First-principles data

| Crystal | Space group | Case | Functional | Result | expt. |
|---|---|---|---|---|---|
| LiAgZnSiSe4 | I-4 | - | GGA-PBEsol | theoretical electronic band gap 1.07 eV | - |
| R-phase BiFeO3 | - | (10-10) in-plane biaxial strain of -1% | DFT-LDA | net magnetization 0.00 Bohr magnetons per atom | BiFeO3 (perovskite): saturation moment per atom = 0.01 μB (in a saturating field, 5 K, weak ferromagnetism of canted antiferromagnet, epitaxial film, SQUID magnetometry) |